Calculated properties

- Ta3VW4 in P4/mmm: LAK E$_{form}$ -0.05 eV per atom
- MgAg$_{6}$Al in P4/mmm, tetragonal: r2SCAN+D3(BJ) E$_{form}$ -0.08 eV per atom
- KNaYScTe$_{4}$ in P2/m, monoclinic: PBEsol+D3(BJ)-ATM E$_{form}$ -1.27 eV per atom
- Ag$_{2}$N$_{2}$C$_{2}$SO in Pm, monoclinic: optPBE-vdW E$_{form}$ -0.08 eV per atom
- BaNiIn in P6$_{3}$/mmc, hexagonal: LDA (remark: doubtful: it includes the strain energy of another functional's geometry) E$_{form}$ -0.11 eV per atom
- Ga3Al2BP6 in P3m1: HSE06 E$_{form}$ -0.44 eV per atom
- ZnGa$_{2}$SnAs$_{4}$ in I$\bar{4}$2m, tetragonal: PET-MAD-S 1.6 (machine-learned potential) E$_{form}$ -0.35 eV per atom
- Ga$_{4}$P$_{3}$Bi in R3m, rhombohedral: r²SCAN E$_{form}$ -0.29 eV per atom
- MgHg$_{3}$S$_{2}$Te$_{2}$ in Amm2, orthorhombic: PET-OMAD-S (machine-learned potential) E$_{form}$ -0.36 eV per atom
- Tl2PdHgCl6 in C2/m: mBEEF (remark: doubtful: it includes the strain energy of another functional's geometry) E$_{form}$ -0.93 eV per atom
- Mg$_{3}$Cu$_{2}$ in P$\bar{3}$m1, trigonal: SCAN E$_{form}$ -0.08 eV per atom
- AgCuHgSiS$_{4}$ in I$\bar{4}$, tetragonal: TM E$_{form}$ -0.34 eV per atom
- Ta4P4Te3Se in C2: SG4 E$_{form}$ -0.58 eV per atom
- Ba$_{2}$AgAuO$_{4}$ in C2/m, monoclinic: SevenNet-l3i5 (machine-learned potential) E$_{form}$ -1.45 eV per atom
- Ag3Zn in I4/mmm: HSE06 E$_{form}$ -0.03 eV per atom
- Ta$_{2}$V$_{3}$Ni in R$\bar{3}$m, rhombohedral: GGA-PBEsol E$_{form}$ -0.16 eV per atom
- Hg2MnZnS2Se2 in P1: OFR2 (remark: doubtful: it includes the strain energy of another functional's geometry) E$_{form}$ -0.46 eV per atom
- Li2HfI6 in P-31m: rVV10 E$_{form}$ -1.40 eV per atom
- CuHg$_{2}$TlTe$_{4}$ in Cm, monoclinic: mBEEF E$_{form}$ -0.21 eV per atom
- WC-type ZrSe: r2SCAN-L E$_{form}$ -1.45 eV per atom
- BaCu2SiSe2Te2 in C2: rev-vdW-DF2 (remark: doubtful: it includes the strain energy of another functional's geometry) E$_{form}$ -0.57 eV per atom
- Na3Ba3AsSb2 in P-62m: r²SCAN E$_{form}$ -1.06 eV per atom
- Pb$_{2}$Sn$_{2}$HgS$_{5}$ in Cm, monoclinic: BEEF-vdW E$_{form}$ -0.46 eV per atom
- Nb$_{5}$WC$_{3}$N$_{3}$ in P3m1, trigonal: PET-OMAD-S (machine-learned potential) E$_{form}$ -0.86 eV per atom